DFT results

With r²SCAN, we obtain for Ba2SrV2O8 [R3m] (remark: has imaginary modes) an electronic permittivity of 3.66, a refractive index of 1.91, a birefringence of 0.007, a reflectance below the gap of 0.098, an electronic polarisability of 22.2 Å³ per formula unit and a highest polar longitudinal frequency of 935 cm-1.
With HSE06 with spin–orbit coupling, we obtain for MoSeS [P-3m1] a undoped Seebeck coefficient with scattering by density of states (600 K) of 573 μV/K and a undoped Seebeck coefficient with scattering by density of states (900 K) of 493 μV/K.
With r²SCAN, we obtain for FeOSe [P21/c] a mean phonon frequency of 209 cm-1, a Debye temperature of the mean phonon frequency of 400 K, a widest phonon gap of 20 cm-1, a zero point energy of 38.8 meV/atom and an isochoric specific heat at 298 K of 0.450 J/(g K).
With HSE06 with spin–orbit coupling, we obtain for Ge2TeSe [Pm] a undoped conductivity over relaxation time (300 K) of 0.082 ×10¹⁸ per Ω m s, a undoped conductivity over relaxation time (600 K) of 0.76 ×10¹⁸ per Ω m s and a undoped conductivity over relaxation time (900 K) of 2.4 ×10¹⁸ per Ω m s.